* Hf3Si2 [P4/mbm]: AM05 volume per atom 17.5 Å³ per atom
* Co3ZrB [Pm-3m]: HISS lowest zone-center optical phonon frequency (negative if imaginary) 164.4 cm^-1
* Pt5Cr [P4/mmm]: LDA calculated band gap Eg 0.00 eV
* AgMoFr2I6 [Fm-3m]: PBEsol+U magnetic moment per atom 0.30 μB per atom
* SiO2 [Ibam], (010) plane strained biaxially by -1.2%: r²SCAN lowest zone-center optical phonon frequency (negative if imaginary) -60.68 cm^-1, average electronic part of the relative permittivity 2.367, long-wavelength refractive index n∞ averaged over polarisation directions 1.538; vs expt.: unstrained SiO2 (phase not stated): electronic permittivity = 2.3 (from n squared); unstrained SiO2 (quartz): refractive index = 1.544 (at 589 nm, uniaxial crystal)
* SnCuYSe2S [Cc]: r²SCAN hole effective mass (harmonic mean over directions) 1.011 m₀, G_Hill 19.55 GPa, Young's modulus E in the Hill approximation 50.12 GPa, frequency of the highest optical mode at Γ in the computed cell 270.3 cm^-1, ΔH_mix relative to YCuSnS3 (Ama2) and YCuSnSe3 (Ama2) 1.797 meV per atom, ν_VRH 0.282
* ZnPt3 [Fmmm]: r²SCAN+SOC density of states within about 0.4 eV of the Fermi energy 0.840 states/eV per atom
* Fe2MnSi [Fm-3m], uniaxial strain ε = +0.75% along [001]: HSE06 density of states within about 0.2 eV of the Fermi energy 0.525 states/eV per atom, spin polarisation near the Fermi level -49.31 %, maximum site-projected spin moment 3.496 μB
* ZnMg3O4 [P-43m]: GGA-PBEsol G_Hill 44.18 GPa, Young's modulus E in the Hill approximation 118.8 GPa, frequency of the highest optical mode at Γ in the computed cell 530.9 cm^-1, ΔH_mix relative to ZnO (F-43m) and MgO (F-43m) -10.31 meV per atom, ν_VRH 0.344, isotropic aggregate VP 7.260 km s⁻¹
* ZnPd3 [Pm-3m], (001) in-plane biaxial strain of +1.5%, no out-of-plane cell relaxation: LDA density of states within about 0.2 eV of the Fermi energy 1.025 states/eV per atom, mean Fermi velocity ⟨vF⟩ 3.605 10⁵ m/s, E_strain 7.794 meV per atom, average in-plane normal stress (+ tensile, − compressive) 5.756 GPa
* Ru5MoSi4 [P4/mmm]: BEEF-vdW calculated band gap Eg 0.00 eV
* GaAuBi2 [R3m]: SevenNet-l3i5 (machine-learned potential) volume per atom 32.8 Å³ per atom
* MoW2Al3 [P2/m]: HSE06 lowest zone-center optical phonon frequency (negative if imaginary) 78.86 cm^-1
* K2Li2TiS4 [C222]: GGA-PBEsol heat of formation -1.39 eV/atom
* Y2CuZnP2O2 [P-4m2], on the lattice of Y2CuZnAs2O2: BEEF-vdW density of states within about 0.2 eV of the Fermi energy 0.218 states/eV per atom
* SnGe2Se6 [C2/m], at the lattice parameters of SnPt2Se6: r²SCAN+rVV10 lowest zone-center optical phonon frequency (negative if imaginary) 59.79 cm^-1